First-principles data

monoclinic Cu2Si (C2/c) was studied in r²SCAN, where its single-crystal elastic constant C44 equals 35.5 GPa, its single-crystal elastic constant C55 equals 48.1 GPa, its single-crystal elastic constant C66 equals 69.2 GPa, its single-crystal elastic constant C15 equals 12.7 GPa, its single-crystal elastic constant C25 equals -1.4 GPa and its single-crystal elastic constant C35 equals -5.7 GPa.
Within r2SCAN+rVV10, La4GeTe3 (I4/mmm) is found to have a single-crystal elastic constant C11 of 154 GPa, a single-crystal elastic constant C12 of 13.9 GPa, a single-crystal elastic constant C13 of 14.6 GPa, a single-crystal elastic constant C33 of 146 GPa, a single-crystal elastic constant C44 of 18.1 GPa and a single-crystal elastic constant C66 of 19.7 GPa.
monoclinic C2H10MgN8O4 (P2_1/c) was studied in r2SCAN+rVV10, where its single-crystal elastic constant C46 equals 12.0 GPa.
Within r2SCAN+U, NiMn(PO4)2 (R3) is found to have a single-crystal elastic constant C15 of -1.2 GPa.
monoclinic Tl2CS3 (C2/c) was studied in r2SCAN+rVV10, where its single-crystal elastic constant C11 equals 40.0 GPa, its single-crystal elastic constant C12 equals 21.0 GPa, its single-crystal elastic constant C13 equals 17.3 GPa, its single-crystal elastic constant C22 equals 23.2 GPa, its single-crystal elastic constant C23 equals 11.3 GPa and its single-crystal elastic constant C33 equals 37.9 GPa.
orthorhombic CaAu2Al5 (Immm) was studied in r²SCAN, where its single-crystal elastic constant C11 equals 145 GPa, its single-crystal elastic constant C12 equals 62.9 GPa, its single-crystal elastic constant C13 equals 47.8 GPa, its single-crystal elastic constant C22 equals 172 GPa, its single-crystal elastic constant C23 equals 68.4 GPa and its single-crystal elastic constant C33 equals 171 GPa.
Within r²SCAN, Y4Co3Cu (Pmm2) is found to have a single-crystal elastic constant C11 of 109 GPa, a single-crystal elastic constant C12 of 55.6 GPa, a single-crystal elastic constant C13 of 52.6 GPa, a single-crystal elastic constant C22 of 104 GPa, a single-crystal elastic constant C23 of 57.3 GPa and a single-crystal elastic constant C33 of 77.4 GPa.
tetragonal Sc2PtZn (P4/mmm) was studied in r²SCAN, where its single-crystal elastic constant C11 equals 156 GPa, its single-crystal elastic constant C12 equals 94.1 GPa, its single-crystal elastic constant C13 equals 82.5 GPa, its single-crystal elastic constant C33 equals 145 GPa, its single-crystal elastic constant C44 equals 64.4 GPa and its single-crystal elastic constant C66 equals 69.7 GPa.